DFT results

With PBEsol+D3(BJ), we obtain for S (space group No. 154) (at a pressure of 0.5 GPa) a mean electron effective mass of 0.72 electron masses.